Simulation summary

[r²SCAN] amorphous In-Ga-Zn oxide (In:Ga:Zn = 2:3:1), Ga atom (bonded to 4 O; 3.96 Å from the defect) at interstitial H (charge -1; as a hydroxyl; nearest metals Ga at 2.4 Å, Ga at 2.5 Å, In at 2.6 Å, Ga at 2.7 Å and In at 2.9 Å) (remark: not checked against measurements; a learned potential made the glass; it may ionize in a larger cell; metals trap two of the electrons, and in HSE06 such forms are almost never as stable as charge +1; without the cell's charged background, about 0.2 eV higher per unit of positive charge; with the core hole its sign may differ): Ga 1s BE shift (initial state only) vs. mean Ga BE of the defect-free film = -0.11 eV, initial-state Ga 1s core-level binding energy shift relative to the same atom in the defect-free structure = -0.05 eV
[HISS + one-dimensional multiphonon theory with HSE06 coupling] 4H-carborundum, P atom occupying a C lattice site next to a vacancy on the C sublattice (PC–VC), on the hexagonal site of C and the hexagonal site of C, net spin 1 μB at charge 0 and 0 μB at charge -1 (remark: one charge is never the lowest (negative U); such values missed their lab check badly, and real capture can be far faster): direct multiphonon-emission cross section for conduction-band electron capture at 300 K, q = 0 = 9.2e-16 cm²
[DD-PBE0 on HSE06 geometries] aluminium nitride, Ga atom occupying an Al lattice site next to a vacancy on the N sublattice (GaAl–VN), charge +2, spin 1/2, about Cs symmetry, nucleus: Al with 4 N at 1.88 to 1.89 Å, 3.13 Å from the atom with the most spin: ²⁷Al quadrupolar coupling constant = 0.82 MHz, local spin population from Voronoi analysis = 0.004 electrons
[rev-vdW-DF2] WO2Cl2 adsorbed on Si-terminated tetragonal WSi2(112) precovered with 4.8 CH3 per nm², 1.24 nm² cell (remark: a rough estimate, and no saddle): energy cost of forcing the molecule through the layer, with respect to the gas = 0.41 eV
[r²SCAN] θ-aluminum(III) oxide (space group C2/m), Mg atom occupying an Al lattice site next to a N atom occupying an O lattice site (MgAl–NO), in its lowest form at each charge (remark: the pair may not be bound; the supercell may bias an open shell's anisotropy; not checked against measurements): dE_f/dε_∥ ((001) biaxial strain, tension positive, charge state -1, E_F = E_VBM) = -199 meV/%, dE_f/dε (uniaxial stress ∥ [100], tensile ε > 0, q = -1, E_F = E_VBM) = -47 meV/%
[r2SCAN+rVV10] amorphous-phase Zn2SiO4, reaction Si-O + NH3 → Si-NH2 + H-O of one molecule with one Si-O bond, at one 1.6 Å bond picked for a low transition state, with the attacked Si bonded to 4 O, and the leaving O to 1 Si and 1 Zn at an angle of 109° to the bond, in the product (remark: a learned potential made the glass; other bonds change too): r(Si_attacked–O_leaving) = 3.05 angstrom, internuclear distance r between the attacked silicon and the nitrogen of the attacking molecule = 1.74 angstrom, d(N_molecule–H_transferred) = 2.75 angstrom, distance between the leaving O and the transferred H = 0.97 angstrom
[r2SCAN ΔSCF] tetragonal strontium titanium trioxide (space group I4/mcm), Al atom occupying a Ti lattice site next to a Mg atom occupying a Ti lattice site (AlTi–MgTi), charge -1, atom: O with 1 O at 1.54 Å, 1 Al at 1.87 Å and 2 Sr at 2.45 to 2.46 Å, 1.9 Å from the defect (remark: such values missed their lab check): initial-state component of the oxygen 1s XPS chemical shift, referenced to the same crystallographic site in the defect-free host = 2.07 eV
[r2SCAN+rVV10 with HSE06 band edges] orthorhombic diantimony trisulfide, W atom occupying a Sb lattice site (WSb), on the 4c site with 5 S neighbours at a mean 2.70 Å (remark: spin-orbit coupling matters here, and is left out; less sure for a partly filled d or f shell; the carriers may be the host's own): charge-state transition level (0/−2) referenced to the VBM = 1.45 eV, charge-state transition level (0/−2) under the CBM = 0.37 eV
[r²SCAN] a-InGaO (In:Ga = 1:2), O atom (bonded to 2 In and 2 Ga; 2.78 Å from the defect) at an O vacancy holding two H (charge +2; as one H on metal and a hydroxyl; the missing O was bonded to 3 Ga; nearest metals Ga at 2.0 Å, Ga at 2.1 Å, Ga at 2.3 Å, Ga at 2.8 Å and Ga at 3.1 Å) (remark: not checked against measurements; a learned potential made the glass; without the cell's charged background, about 0.2 eV higher per unit of positive charge; with the core hole its sign may differ): O 1s BE shift (initial state only) vs. mean O BE of the defect-free film = 0.58 eV, initial-state O 1s core-level binding energy shift relative to the same atom in the defect-free structure = 0.34 eV
[r2SCAN on HSE06 geometries] bixbyite In2O3 (space group Ia-3), Ga on In's site next to N on O's site, charge 0, spin 1/2, on the In site with 6 O at a mean 2.19 Å, about C1 symmetry, nucleus: In with 6 O at 2.13 to 2.23 Å, 4.19 Å from the atom with the most spin (remark: the sign means little, as η is near 1): e²Qq/h of ¹¹⁵In = 99.6 MHz
[rev-vdW-DF2] reaction Ir(acac)3* + O* → Ir(CH3C(O)CC(CH3)O)(acac)2* + OH* on Ir(211) precovered with 5.5 O per nm², 1.82 nm² cell, acac: acetylacetonate (remark: the layer rearranges into a higher form than its reference, and a lower one may exist; the search may have missed a lower arrangement of the layer): stretched C-H bond length in the TS geometry (bond breaking) = 1.44 angstrom, transition-state H–O distance for the bond being formed = 1.17 angstrom, magnitude of the imaginary vibrational wavenumber at the saddle point, slab kept rigid = 1098 cm^-1, net adsorbate charge at the transition state from Bader analysis = -0.24 e, ΔE_ZPE‡ for the forward reaction = -0.15 eV
[HSE06] rutile SnO2 (space group P42/mnm), Al on Sn's site next to Nb on Sn's site, charge +1, spin 1/2, about Cs symmetry, nucleus: Sn with 6 O at 2.05 to 2.10 Å, 4.63 Å from the atom with the most spin, mean of 2 alike (remark: the isotropic part lacks core polarization): Fermi contact term of the ¹¹⁹Sn hyperfine interaction = 28.8 MHz, ¹¹⁹Sn dipolar hyperfine coupling T (A∥ = a_iso + 2T) = -1.57 MHz
[RPBE] an As dangling bond (backed by two Ga and one Al) near the interface of Al2O3 on As-terminated GaAs(001), 1.0 Å into the GaAs from interface 2, the lower As-terminated (001) face of GaAs against Al2O3, total charge 0, reaction: As-H + HF → As-F + H2 (remark: one path at one site in one model; an end point may not be fully relaxed; the path dips below its end; not checked against measurements): reaction energy, ΔE = 0.01 eV
[optB88-vdW//rev-vdW-DF2] the reaction TiCpCl3* + H* → TiCpCl2* + HCl* on Si-terminated C54-TiSi2(111) precovered with 13.9 H per nm², 1.36 nm² cell (remark: the same calculation in rev-vdW-DF2 missed its lab check on clean surfaces' barriers; the surface itself rearranges; may include a further rebuilding of the surface; the clean surface's value is doubtful; it binds differently on the clean surface): transition-state energy relative to that on the clean surface, both referenced to the gas phase = 0.52 eV
[r2SCAN ΔSCF on r2SCAN+rVV10 geometries] hydroxylated monoclinic ZrO2(-111), with 4.5 bridging OH per nm², C atom (bonded to O and Co; one of 6 alike) of intact adsorbed dicobalt hexacarbonyl tert-butylacetylene, coverage 0.75 per nm² (remark: not checked against measurements; at best metastable, as a reacted form is lower; less sure, as electrons probably drifted into a level that the hole pulls down): core-level C 1s binding-energy shift (relative to C bonded to O and Co in gaseous CCTBA, a mean over 6 such atoms) = -0.74 eV, final-state (screening) part of the C 1s shift (relative to C bonded to O and Co in gaseous CCTBA, a mean over 6 such atoms) = -1.02 eV
[binary-encounter-Bethe (BEB) theory on G0W0 levels//ωB97X-D3(BJ)] gaseous SnCl3, name: tin trichloride (remark: not checked against measurements): ionization rate constant K_iz for Maxwellian electrons at T_e = 2 eV = 2.9e-16 m³/s, ionization rate constant K_iz for Maxwellian electrons at T_e = 3 eV = 2.8e-15 m³/s, ionization rate constant K_iz for Maxwellian electrons at T_e = 5 eV = 2e-14 m³/s, ionization rate constant K_iz for Maxwellian electrons at T_e = 10 eV = 1e-13 m³/s
[HSE06+D3(BJ)] W_Hf near the a-HfO2/monolayer WSe2 interface, 5.9 Å into the amorphous HfO2 from interface 1, at a site bonded to 7 O (remark: one site in one model): total spin magnetic moment (q = +2) = 0.00 μB, distance from the W atom to its nearest bonded neighbor, O, in the +2 charge state = 1.863 angstrom, IAO charge of the W atom, charge state +2 = 2.06 e
[r2SCAN on HSE06 geometries] diamond-cubic Ge (space group Fd-3m), P on Ge's site next to a vacancy of Ge, at the measured lattice, charge -2, spin 1/2, about Cs symmetry, nucleus: P with 3 Ge at 2.38 Å, part of the defect, 3.62 Å from the atom with the most spin (remark: probably depends on the cell's size; sensitive to the k-mesh; the isotropic part lacks core polarization): isotropic ³¹P hyperfine coupling constant = 1.83 MHz, dipolar ³¹P hyperfine coupling T (A∥ = A_iso + 2T) = 0.74 MHz
[r²SCAN] a-GaZnO (Ga:Zn = 1:1), Ga atom (bonded to 4 O; 2.29 Å from the defect) at interstitial H (charge -1; as a hydroxyl; nearest metals Ga at 2.3 Å, Zn at 2.4 Å, Zn at 2.6 Å, Zn at 2.7 Å and Zn at 2.9 Å) (remark: not checked against measurements; a learned potential made the glass; metals trap two of the electrons; without the cell's charged background, about 0.2 eV higher per unit of positive charge; with the core hole its sign may differ): Ga 1s BE shift (initial state only) vs. mean Ga BE of the defect-free film = 0.30 eV, initial-state Ga 1s core-level binding energy shift relative to the same atom in the defect-free structure = 0.31 eV
[r²SCAN] a-InGaO (In:Ga = 1:5), In atom (bonded to 6 O; 3.57 Å from the defect) at interstitial H (charge -1; as H on metal; nearest metals Ga at 1.5 Å, Ga at 2.7 Å, Ga at 2.8 Å, Ga at 2.9 Å and Ga at 3.1 Å) (remark: not checked against measurements; a learned potential made the glass; usually not the lowest form at this charge; without the cell's charged background, about 0.2 eV higher per unit of positive charge; with the core hole its sign may differ): In 1s BE shift (initial state only) vs. mean In BE of the defect-free film = 0.17 eV, initial-state In 1s core-level binding energy shift relative to the same atom in the defect-free structure = 0.02 eV
[HISS + transition-state theory with r2SCAN prefactors] interstitial F in amorphous Ga-Zn oxide (Ga:Zn = 1:5), mean over sites (remark: a learned potential made the glass; not checked against measurements; a lower hop is often missed; one hop doesn't show how mobile it is): log10 Γ for the lowest-barrier hop of F to another site, Γ in s⁻¹, q = -1, 100 °C = 1.1, log10 Γ for the lowest-barrier hop of F to another site, Γ in s⁻¹, q = -1, 250 °C = 4.4, log10 Γ for the lowest-barrier hop of F to another site, Γ in s⁻¹, q = -1, 400 °C = 6.2
[r2SCAN ΔSCF] amorphous mixed oxide of indium, gallium and zinc in the atomic proportions 4:2:3, O atom (of a hydroxyl; neighbours In at 2.15 Å (which has 5 O), In at 2.34 Å (6 O), In at 2.52 Å (5 O); H at 0.978 Å; 0.98 Å from the defect) at interstitial H (charge +1; as a hydroxyl; nearest metals In at 2.6 Å, In at 2.7 Å, In at 2.8 Å, In at 2.9 Å and Ga at 3.1 Å) (remark: a learned potential made the glass; without the cell's charged background, about 0.2 eV higher per unit of positive charge): O 1s chemical shift in binding energy, referenced to the average of all O sites in the defect-free film = 1.80 eV
[LAK on r2SCAN geometries] amorphous mixed oxide of indium, gallium and zinc in the atomic proportions 2:1:3, O atom (bonded to 2 In and 2 Zn; 3.60 Å from the defect) at interstitial H (charge -1; as H on metal; nearest metals Zn at 1.5 Å, Zn at 1.8 Å, Zn at 1.9 Å, Zn at 2.9 Å and Zn at 3.4 Å) (remark: such values missed their lab check; a learned potential made the glass; usually not the lowest form at this charge; includes a lasting rearrangement of the glass): electric quadrupole coupling constant C_Q of the O-17 nucleus = -1.80 MHz
[B3LYP-D4/C-PCM] the third transition state in the aqueous cleavage of the Si-N bond of SiF3-NHSiH3 (a cluster model of silicon nitride) by acid hydrolysis with H3O⁺, 6 further explicit waters, etchant at 1 mol/L, associative path; at this point: H transfer: Si(central)–N(leaving) bond length = 1.792 angstrom, imaginary frequency magnitude = 862 cm^-1
[DD-r2SCAN] zincblende SiGe, Sn atom occupying a Ge lattice site next to a vacancy on the Si sublattice (SnGe–VSi), an ordered alloy, in its lowest form at each charge (remark: not checked against measurements): lowest principal elastic dipole moment at charge -1 and E_F = E_v (positive sign: defect expands the lattice) = -18.9 eV, intermediate principal value of the elastic dipole tensor (positive = expansive) for charge state -1, Fermi level at the VBM = -1.8 eV, P_1 in the -1 charge state for E_F = E_v (elastic dipole principal values ordered P_1 ≥ P_2 ≥ P_3, positive for dilatation of the crystal) = 2.6 eV
[LAK with a full core hole on r2SCAN geometries] amorphous mixed oxide of indium, gallium and zinc in the atomic proportions 2:1:2, O atom (neighbours Ga at 1.90 Å (which has 4 O), Zn at 1.96 Å (4 O), Zn at 2.02 Å (4 O), In at 2.42 Å (5 O)), defect-free, quenched sample 7, 1 eV broadening, energy scale calibrated to ZnO's measured peak (remark: such values missed their lab check; a learned potential made the glass): O K-edge onset energy (σ = 0.25 Mb) = 531.98 eV, E_centroid (O K-edge XAS, 528–548 eV) = 538.52 eV, energy position of peak 1 of 4 in the O K-edge X-ray absorption near-edge structure = 534.3 eV, O K-edge photoabsorption peak location (no. 2 of 4) = 537.8 eV, energy of the 3rd of 4 peaks in the O K-edge XAS spectrum = 544.9 eV, 4th peak energy in O K-XANES (of 4 peaks) = 547.5 eV
[RPBE//r2SCAN+rVV10] SnF4(001), reaction Sn(OH)* + F* + H2O(g) → Sn(OH)2* + HF(g) at a top Sn atom (originally bonded to 6 F), 1.65 nm² cell (remark: not checked against measurements): reaction energy of the ligand's uptake = 0.15 eV
[RPBE on r2SCAN geometries] titanium carbosilicide (space group P63/mmc), Hf diffusion by exchange with a vacancy, on Si's site, paired with a vacancy of Si (remark: not checked against measurements; activation energies built on it missed their lab check): migration energy in the (001) plane = 1.00 eV, highest saddle-point energy for solute jumps, relative to the most stable solute–vacancy pair = 1.00 eV
[r2SCAN+rVV10] solid CuCl (space group F-43m), etch reaction CuCl(s) + N2H4(g) → CuCl(N2H4)(g): ΔE_overall per atom removed = 0.60 eV
[PBE0-D3(BJ)/SMD//B3LYP-D4 with no outer waters] aqueous conversion of [Co(C7H4O3)(H2O)4] (octahedral, quartet, ligand bound by 1 carboxyl O and 1 phenolic O) to [Co(C7H4O3)(H2O)3] (trigonal bipyramidal, quartet, ligand bound by 1 carboxyl O and 1 phenolic O), balanced by liquid water; ligand, in any protonation state: salicylate (remark: not checked against measurements): standard Gibbs energy change (ΔG°, 25 °C) = 3.3 kJ/mol
[GGA-PBEsol] perovskite-type SrZrO3 co-doped on the Zr sublattice with 1 Al and 1 Nb per 8 formula units, lowest arrangement found, stress-free, space group P-1, pseudocubic axes a ≤ b ≤ c, single domain at 0 K and fixed strain (remark: not checked against measurements): differential permittivity along b averaged over fields from −1 to +1 MV/cm = 57.0, induced dielectric polarization P_ind (E ∥ b, 1 MV/cm) = 4.96 μC/cm², W_st (1 MV/cm, E ∥ b) = 2.47 J/cm³
[r²SCAN] O vacancy with added F near the HfO2/Si(001) interface, 2.7 Å into the amorphous HfO2 from interface 1, the upper (001) face of Si against HfO2 (remark: one site in one model; shallow levels aren't counted; a nearby site is lower; a lower state of another sort isn't counted): defect charge stable across the Si bandgap = 1 e